Computed values

Crystal  Space group  System  Theory  Result
Cu$_{2}$La$_{2}$O$_{5}$  #55  B substitutional on Cu, 1 in 8  DFT-r2SCAN  ΔE$_{sub}$ -3.46 eV
Si$_{4}$Ti$_{3}$Zr$_{2}$  P2$_{1}$/c, #14  Ga at the Si position (GaSi) (next to 1 Si, 5 Ti and 3 Zr), 1 in 16  DFT-r2SCAN  a 6.830 Å; b-axis length 6.836 Å; cell parameter along the c axis 6.649 Å; mean dopant–neighbour distance over the 9 closest atoms 2.685 Å; lattice volume change on a per-atom basis 0.498 %